First-principles data

HfSnS$_{2}$Se$_{2}$ (space group Cm, No. 8), (001)-plane biaxial strain: +1.6% by MACE-MPA-0 (machine-learned potential) => energy relative to the unstrained cell 2.948 meV/atom, mean in-plane stress, positive in tension 1.117 GPa